| Crystal | Space group | System | Method | Remark | Kinematic threshold energy Eth of incident H ions for any lasting lattice damage [eV] | Kinematic threshold energy Eth of incident He ions for any lasting lattice damage [eV] | Kinematic threshold energy Eth of incident B ions for any lasting lattice damage [eV] | Kinematic threshold energy Eth of incident F ions for any lasting lattice damage [eV] | Kinematic threshold energy Eth of incident Ar ions for any lasting lattice damage [eV] | Kinematic threshold energy Eth of incident As ions for any lasting lattice damage [eV] |
|---|---|---|---|---|---|---|---|---|---|---|
| GaP (gallium phosphide) | F-43m | gallium recoil atom, bonded to 4 P, 144-atom cell at 0 K, kicked along [-1 -0.72 0.65], 11° from pointing at a bonded neighbour, on a line that passes 0.5 Å from the P atom 2.3 Å ahead | r2SCAN molecular dynamics | not checked against measurements; from the kinematics of one head-on collision with a free atom | 292 | 79.9 | 35.3 | 24.4 | 17.7 | 16.4 |